Computed values

r2SCAN+U predicts that MnSnO₄ in I4̄m2, no. 119 (at 300 K) has a cubic forces at classical thermal displacements percent of harmonic of 14, a four phonon percent of heat carrying phonons scattering of 8 and a tunnelling percent of conductivity of 2.